Simulation summary

| Compound | Space group | Functional | Result |
|---|---|---|---|
| LaMg2Ni | #63 | r2SCAN | imaginary part of the dielectric constant due to interband transitions at 0.5 eV 61; imaginary part of the dielectric constant due to interband transitions at 0.75 eV 44; imaginary part of the dielectric constant due to interband transitions at 1 eV 30; imaginary part of the dielectric constant due to interband transitions at 1.25 eV 24; imaginary part of the dielectric constant due to interband transitions at 1.5 eV 26; imaginary part of the dielectric constant due to interband transitions at 2 eV 25 |
| Yb2MgSi2 | #127 | r2SCAN | net spin moment 0.00 Bohr magnetons per atom |
| BaPd2InGa | #129 | r2SCAN | free-carrier plasma frequency 3.99 eV; r.m.s. Fermi speed 5.07 ×10⁵ m/s; product of resistivity and mean free path 17.1 ×10⁻¹⁶ Ω m²; lowest Drude plasma frequency 2.72 eV; maximum plasma energy ħω_p 4.49 eV; electrical resistivity times electron mean free path (ρ·λ) for transport along the best axis 13.6 ×10⁻¹⁶ Ω m² |
| Ca12As5N2 | #12 | r2SCAN+rVV10 | number of 4s electrons per arsenic atom in filled states 1.8; mean energy of the filled arsenic 4s states measured from the Fermi level -10.79 eV; number of 4p electrons per arsenic atom in filled states 5.0; mean energy of the filled arsenic 4p states measured from the Fermi level -2.67 eV; number of 2p electrons per nitrogen atom in filled states 4.9; mean energy of the filled nitrogen 2p states measured from the Fermi level -2.67 eV |
| Rb4HBr2Cl | #10 | r2SCAN+rVV10 | hole effective mass along b 3.5 m₀; m_h* at 6° from [10−1] 46 m₀ |
| Sr2Sc2Sb2S | I4/mmm | r2SCAN+rVV10 | imaginary part of the dielectric constant due to interband transitions at 0.5 eV 22; imaginary part of the dielectric constant due to interband transitions at 0.75 eV 10; imaginary part of the dielectric constant due to interband transitions at 1 eV 5.8; imaginary part of the dielectric constant due to interband transitions at 1.25 eV 3.6; imaginary part of the dielectric constant due to interband transitions at 1.5 eV 3.4; imaginary part of the dielectric constant due to interband transitions at 2 eV 7.1 |
| RuSbAs | Pmn21 | r2SCAN | electron DOS mass m_de 1.5 m₀; effective density of states for electrons at room temperature 4.5e+19 cm⁻³; energy separation between the two lowest conduction bands 0.45 eV; effective mass (holes) 0.64 m₀; density of states effective mass of holes 2.0 m₀; hole effective density of states (Nv) at room temperature 7.3e+19 cm⁻³ |
| KHf2S4 | #10 | r2SCAN+rVV10 | imaginary part of the dielectric constant due to interband transitions at 3 eV 7.9; imaginary part of the dielectric constant due to interband transitions at 5 eV 3.0 |
| Nb5AlP2 | #140 | r2SCAN | imaginary part of the dielectric constant due to interband transitions at 0.5 eV 75; imaginary part of the dielectric constant due to interband transitions at 0.75 eV 47; imaginary part of the dielectric constant due to interband transitions at 1 eV 31; imaginary part of the dielectric constant due to interband transitions at 1.25 eV 28; imaginary part of the dielectric constant due to interband transitions at 1.5 eV 26; imaginary part of the dielectric constant due to interband transitions at 2 eV 24 |
| Ti3Co2Zn3 | #189 | r2SCAN | G 56.7 GPa; tensile modulus 149 GPa; Poisson's ratio 0.32; density 6.77 g cm⁻³; inverse volume compressibility 135 GPa; universal anisotropy 0.04 |
| CeAm2O6 | #164 | r2SCAN | average volume per atom 13.1 Å3/atom |
| Rb2PbThSe4 | #10 | r2SCAN+rVV10 shifted to the HSE06 gap | refractive index n (λ → ∞) 2.44; electronic dielectric constant 5.98; n at 589 nm 2.65; birefringence Δn at long wavelengths 0.227; birefringence Δn at 589 nm 0.324; photon energy at which the direct absorption coefficient reaches 1 μm⁻¹ 3.10 eV |
| FePa(PO4)2 | #2 | r2SCAN+U | shortest P–O bond length 1.53 Å; shortest Fe–O bond length 2.09 Å; shortest Pa–O bond length 2.40 Å |
| Rh2GeSi | #11 | r2SCAN | CIELAB lightness L* 75; CIELAB a* -1; CIELAB b* -2; C*_ab 3 |
| HfZrCu | #123 | r2SCAN | DOS(E_F) 0.47 per eV per atom |
| LaRuGeO | #129 | r2SCAN+rVV10 | C11 164 GPa; C12 86.5 GPa; C13 73.5 GPa; C33 102 GPa; C44 40.2 GPa; C66 82.7 GPa |
| Au3AlBi | #2 | r2SCAN | shortest Au–Al bond length 2.52 Å; shortest Au–Bi bond length 2.89 Å |
| Co2TiIn | #225 | r2SCAN | imaginary part of the dielectric constant due to interband transitions at 3 eV 26; imaginary part of the dielectric constant due to interband transitions at 5 eV 7.9 |
| Sc2Ni2Si | #15 | r2SCAN | average QTAIM charge of Sc 1.53 e; average QTAIM charge of Ni -1.16 e; average QTAIM charge of Si -0.75 e |
| Sc2Pt2Ga3Si | #8 | r2SCAN | CIELAB lightness L* 78; CIELAB a* 0.00; CIELAB b* 3; C*_ab 3 |
| Sr2MgAg2 | #127 | r2SCAN | volume-normalized absorption cross section of a small nanosphere in water (400–700 nm) 41 μm²/μm³; volume-normalized absorption cross section of a small nanosphere in water (700–1350 nm) 4.7 μm²/μm³ |
| Y5Al2Sb | #140 | r2SCAN | C11 115 GPa; C12 24.2 GPa; C13 52.4 GPa; C33 55.9 GPa; C44 42.7 GPa; C66 31.1 GPa |
| CuMnSeS | #160 | r2SCAN | net spin moment 0.00 Bohr magnetons per atom |
| TlTcH2Br8 | #12 | r2SCAN+rVV10 | shortest H–Br bond length 1.50 Å; shortest Tc–Br bond length 2.50 Å; shortest Tl–Br bond length 2.83 Å |